r2SCAN meta-GGA predicts that Ru-99 Moessbauer spectrometry of Ag2RuY3 (P4/mmm, #123) has a chemical isomer shift of Ru relative to ruthenium metal of -0.12 mm/s, an electric quadrupole interaction parameter eQV_zz for ruthenium of 0.19 mm/s, a Vzz at the Ru nucleus of 2.48 ×10²¹ V/m² and a Ru quadrupolar asymmetry parameter ηQ of 0.00. r2SCAN meta-GGA gives Ru-99 Moessbauer spectrometry of Ga2InRuSc4 (R-3m, #166) a chemical isomer shift of Ru relative to ruthenium metal of -0.02 mm/s, an electric quadrupole interaction parameter eQV_zz for ruthenium of 0.45 mm/s, a Vzz at the Ru nucleus of 5.85 ×10²¹ V/m² and a Ru quadrupolar asymmetry parameter ηQ of 0.00. r2SCAN meta-GGA predicts that Ru-99 Moessbauer spectrometry of ZnRhRuZr (Pmmm, #47) has a chemical isomer shift of Ru relative to ruthenium metal of -0.35 mm/s, an electric quadrupole interaction parameter eQV_zz for ruthenium of -0.69 mm/s, a Vzz at the Ru nucleus of -8.87 ×10²¹ V/m² and a Ru quadrupolar asymmetry parameter ηQ of 0.15. r2SCAN meta-GGA gives Ru-99 Moessbauer spectrometry of RuCeSi2 (P21/m, #11) a chemical isomer shift of Ru relative to ruthenium metal of -0.24 mm/s, an electric quadrupole interaction parameter eQV_zz for ruthenium of -0.31 mm/s, a Vzz at the Ru nucleus of -4.01 ×10²¹ V/m² and a Ru quadrupolar asymmetry parameter ηQ of 0.23.